r2SCAN run on W5B2C4 (space group P63/mmc) finished: bulk elastic modulus = 383 GPa
r2SCAN+rVV10 run on Cu2TiSe3 (space group C222) finished: net magnetic moment μ = 0.00 Bohr magnetons per atom